First-principles data

YScSe3 (R3c) by r2SCAN+rVV10 -> nearest neighbours (Sc–Se) 2.67 Å, nearest neighbours (Y–Se) 2.82 Å
Ce2EuSi2S8 (Cc) by r2SCAN -> nearest neighbours (Si–S) 2.10 Å, nearest neighbours (Ce–S) 2.83 Å, nearest neighbours (Eu–S) 2.90 Å
Na2CeYS4 (P2/m) by r2SCAN -> nearest neighbours (Y–S) 2.76 Å, nearest neighbours (Ce–S) 2.84 Å, nearest neighbours (Na–S) 2.91 Å
Ca2CoSi (R3m) by r2SCAN+rVV10 -> nearest neighbours (Co–Si) 2.28 Å, nearest neighbours (Ca–Co) 3.02 Å, nearest neighbours (Ca–Si) 3.02 Å
TbTm3(PO4)4 (Cm) by r2SCAN -> nearest neighbours (P–O) 1.54 Å, nearest neighbours (Tm–O) 2.26 Å, nearest neighbours (Tb–O) 2.29 Å
CaTi8Se16 (P-3m1) by r2SCAN+rVV10 -> nearest neighbours (Ti–Se) 2.53 Å, nearest neighbours (Ca–Se) 2.89 Å
Sc12Co6Ge (Im-3) by r2SCAN -> nearest neighbours (Co–Co) 2.13 Å, nearest neighbours (Sc–Co) 2.46 Å, nearest neighbours (Sc–Ge) 3.15 Å
SmTbBr3 (C2/m) by r2SCAN+rVV10 -> nearest neighbours (Sm–Br) 2.88 Å, nearest neighbours (Tb–Br) 2.90 Å
La2Ag2In (P4/mbm) by r2SCAN -> nearest neighbours (Ag–Ag) 2.82 Å, nearest neighbours (La–Ag) 3.08 Å, nearest neighbours (Ag–In) 3.23 Å
Sc3HfAl8 (R3m) by r2SCAN -> nearest neighbours (Al–Al) 2.64 Å, nearest neighbours (Sc–Al) 3.09 Å, nearest neighbours (Hf–Al) 3.10 Å
Y2VZnN (P4/mmm) by r2SCAN -> nearest neighbours (V–N) 1.94 Å, nearest neighbours (Y–N) 2.45 Å, nearest neighbours (Y–Zn) 3.13 Å
SrCu2Zn2 (C2/c) by r2SCAN -> nearest neighbours (Cu–Zn) 2.41 Å, nearest neighbours (Sr–Cu) 3.11 Å